First-principles data

The 189Os Mössbauer effect in tetragonal Ta₅Tc₄Os [P4/mmm] was studied in r²SCAN, where its nuclear quadrupole coupling constant of osmium equals -11.09 mm/s, its electric field gradient Vzz at Os equals -15.6 ×10²¹ V/m² and its asymmetry parameter of the electric field gradient at Os equals 0.00.
monoclinic Mg₃IrZn₂ [P2/m] was studied in r²SCAN, where its elastic constant C11 equals 166 GPa and its elastic constant C13 equals 10.3 GPa.
Fe on Al's site in amorphous AlN (mean over sites) was studied in HSE06 (remark: this method failed its lab check in oxides; a learned potential made the glass), where its donor level (+1/0) above Ev equals 0.62 eV.
triclinic ZnInGaTeSe₃ [P1] was studied in r2SCAN+rVV10, where its rms displacement of Se along the a axis at 298 K equals 0.110 Å, its RMS atomic displacement (Se, b axis, 298 K) equals 0.111 Å and its root mean square atomic displacement (Se, ∥ c, 298 K) equals 0.104 Å.
Interstitial Cr in rhombohedral BaTiO3 [R3m] (in the growth that favours it most) was studied in r2SCAN with HSE06 band edges (remark: further charges may be stable), where its formation energy (charge +6, Fermi level at VBM) equals -7.28 eV, its formation energy (charge +5, Fermi level at VBM) equals -6.65 eV, its formation energy (charge +4, Fermi level at VBM) equals -5.67 eV, its formation energy (charge +3, Fermi level at VBM) equals -4.53 eV and its formation energy (charge +2, Fermi level at VBM) equals -2.80 eV.
As measured, Fe2GeO4 (Fd-3m) has an optical gap of 2.3 eV (spinel, single crystal, approximate, optical absorption edge). Within CAM-B3LYP, spinel iron orthogermanate (structure optimized with r2SCAN+U) is found to have a theoretical minimum direct band gap of 5.63 eV.
Bi2Ge2Se5 [P-3m1] was studied in r2SCAN+SOC (remark: The undoped crystal's own electrons and holes change the coefficient by 10 μV/K or more up to 10¹⁹ per cm³ at 600 K and up to 10²⁰ at 900 K, and the second set's often at heavier doping and lower temperature too. Those values hang on the gap, and on giving electrons and holes the same relaxation time. r2SCAN usually makes a gap too narrow. HSE06 gives these bands a gap of 0.39 eV), where its intrinsic Seebeck coefficient at 300 K equals 34 μV/K.
Within r2SCAN+SOC, MnCu5Sn2 [P4/mmm] is found to have an orbital magnetic moment of manganese with spins along c of 0.021 Bohr magnetons and an orbital magnetic moment of manganese with spins along the a axis of 0.012 Bohr magnetons.
The 193Ir Mössbauer effect in rhombohedral Ca₂IrZn [R3m] was studied in r2SCAN+rVV10, where its Ir Mössbauer ΔEQ equals 1.78 mm/s, its electric field gradient Vzz at Ir equals 11.5 ×10²¹ V/m² and its asymmetry parameter of the electric field gradient at Ir equals 0.00.
Cmcm ZrSi(001) on R3m GeTe(11-20) was studied in r2SCAN+rVV10 with HSE06 band edges (remark: this method failed a lab check: a barrier's change between two metals on one substrate), where its p-type Schottky barrier equals -0.04 eV.
tetragonal Fe₂PtAu [P4/mmm] was studied in r²SCAN, where its electric field gradient Vzz at Pt equals 4.39 ×10²¹ V/m², its asymmetry parameter of the electric field gradient at Pt equals 0.00, its electric field gradient Vzz at Au equals 0.85 ×10²¹ V/m² and its asymmetry parameter of the electric field gradient at Au equals 0.00.
Fluorine incorporated on the oxygen sublattice (F(O)) in hexagonal indium formate [P6₃] (6c lattice site at (0.02, 0.58, 0.76) in reduced coordinates) was studied in r2SCAN+rVV10 with HSE06 band edges, where its classical energy barrier for hole capture by multiphonon emission at charge 0 equals 0.23 eV.
Antisite tellurium on the tungsten sublattice (Te(W)) in monoclinic Bi₂WO₄(TeO₃)₂ [C2/c] (Δμ at the growth limit of lowest defect ΔHf) was studied in r2SCAN+rVV10 with HSE06 band edges, where its defect formation enthalpy with the Fermi energy at midgap equals 0.58 eV.
Li4BiMnO6 [C2] was studied in r2SCAN+SOC, where its Mn orbital magnetic moment (spin quantization axis along [0.91 0.66 1]) equals -0.016 Bohr magnetons and its Mn orbital magnetic moment (spin quantization axis along [0.85 −0.58 1]) equals -0.016 Bohr magnetons.
Within r2SCAN with HSE06 band edges, Mn on Y's site in YVO4 [I41/amd] (remark: further charges may be stable) is found to have a classical barrier for electron capture by multiphonon emission at a center of charge 0 of 0.12 eV.
tetragonal PtGaSi [P4/nmm] was studied in r²SCAN, where its electric field gradient Vzz at Pt equals -2.10 ×10²¹ V/m² and its asymmetry parameter of the electric field gradient at Pt equals 0.00.
Within r2SCAN+SOC, orthorhombic TiSe₅ [Cmcm] (remark: The undoped crystal's own electrons and holes change the coefficient by 10 μV/K or more up to 10¹⁹ per cm³ at 300 K, up to 10¹⁹ at 600 K and up to 10²⁰ at 900 K, and the second set's often at heavier doping and lower temperature too. Those values, of which some even have their sign reversed, hang on the gap, and on giving electrons and holes the same relaxation time. r2SCAN usually makes a gap too narrow) is found to have a Sb (undoped, 300 K) of 52 μV/K.
Within r²SCAN, cubic Cs₄KHg₃F₁₂ [Im3̄m] is found to have an asymmetry parameter of the electric field gradient at Hg of 0.00, an absolute value of the nuclear quadrupole coupling constant of mercury of 129 MHz and a position of the highest-frequency peak in the mercury NQR spectrum of 64.5 MHz.
Within r²SCAN, monoclinic La₂Y₃N₄ [C2/m] is found to have an E_hull of 92 meV per atom, a crystal binding energy relative to isolated atoms of 5.94 eV atom⁻¹, a DOS at the Fermi level of 0.21 per eV per atom, an unrenormalised electronic heat capacity coefficient of 4.41 mJ/(mol K²) and a mass density of 6.18 g/cm³.
Within r2SCAN+SOC, monoclinic FeV₂S₄ [C2/m] is found to have a magnetocrystalline anisotropy constant of 0.17 MJ/m³ and a MCA energy of 0.040 meV per magnetic atom.
Within r²SCAN, Ca2BiZrO6 [R3] is found to have a theoretical electronic band gap of 0.3 eV.
Within HSE06+SOC, tetragonal CuIn₂PSe₂ [I4̄m2] is found to have an undoped conductivity σ divided by scattering time τ at 600 K of 0.0023 ×10¹⁸ per Ω m s and an undoped conductivity σ divided by scattering time τ at 900 K of 0.053 ×10¹⁸ per Ω m s.
monoclinic Ba₂GeSe₄ [P2₁/m] was studied in r2SCAN+SOC, where its Seebeck coefficient S of the undoped material at 900 K along the principal axis of lowest conductivity equals 2 μV/K.
Within r2SCAN+rVV10 with HSE06 band edges, P42/mnm CrO2(110) on Fm-3m PbS(100) (remark: this method failed a lab check: a barrier's change between two metals on one substrate) is found to have an n-type Schottky barrier of 0.42 eV.
Within r²SCAN, Ba2RuH6 [Fm-3m] (at 300 K) is found to have a lattice contribution to the thermal conductivity of 7.0 W/(m·K), a phonon thermal conductivity of the isotopically pure crystal of 7.1 W/(m·K), a lattice thermal conductivity including grain-boundary scattering (100 nm grains) of 4.5 W/(m·K), a thermal diffusivity of the lattice of 4.8 mm²/s and an anharmonic phonon line width in % of frequency (heat-capacity-weighted average) of 3.4.
monoclinic Ra₂EuBiO₆ [C2/m] was studied in r²SCAN, where its maximum spin moment within an atomic sphere equals 5.91 Bohr magnetons.
The 197Au Mössbauer effect in cubic SrCaAu₆ [Pm3̄] was studied in r²SCAN, where its Au Mössbauer ΔEQ equals -2.73 mm/s, its electric field gradient Vzz at Au equals -25.7 ×10²¹ V/m² and its asymmetry parameter of the electric field gradient at Au equals 0.06.
The hafnium–calcium complex (Hf(Al)–Ca(La)) in rhombohedral lanthanum aluminate [R3̄c] was studied in PBE0, where its donor level (+1/0) above Ev equals 0.55 eV.
Within r²SCAN, the silver interstitial (Agᵢ) in La₂Si₂O₇ glass (site-mean value, electron chemical potential at the VBM, atomic chemical potential from face-centered cubic Ag) (remark: the same calculation in HSE06 failed its lab check; a learned potential made the glass) is found to have a formation energy of the +3 charge state of -1.64 eV, a formation energy of the +2 charge state of -0.97 eV, a formation energy of the +1 charge state of -0.66 eV, a formation energy of the 0 charge state of 2.95 eV and a formation energy of the -1 charge state of 6.10 eV.
rhombohedral Sc₄Pd₂CuAu [R3̄m] was studied in r²SCAN, where its asymmetry parameter of the electric field gradient at Pd equals 0.00, its absolute value of the nuclear quadrupole coupling constant of palladium equals 0.682 MHz and its position of the highest-frequency peak in the palladium NQR spectrum equals 0.205 MHz.
monoclinic Tl₂TcI₂Cl₄ [C2/m] was studied in r2SCAN+SOC, where its Tc orbital magnetic moment (spin quantization axis along [−0.13 −0.23 1]) equals 0.046 Bohr magnetons, its Cl orbital magnetic moment (spin quantization axis along [−0.13 −0.23 1]) equals 0.002 Bohr magnetons, its Tc orbital magnetic moment (spin quantization axis along [−0.02 1 0.18]) equals 0.044 Bohr magnetons and its Cl orbital magnetic moment (spin quantization axis along [−0.02 1 0.18]) equals 0.002 Bohr magnetons.
Ir2CrGa [I4/mmm] was studied in r²SCAN, where its electric field gradient Vzz at Ir equals 17.9 ×10²¹ V/m², its asymmetry parameter of the electric field gradient at Ir equals 0.03, its absolute value of the nuclear quadrupole coupling constant of iridium equals 353 MHz and its position of the highest-frequency peak in the iridium NQR spectrum equals 176 MHz.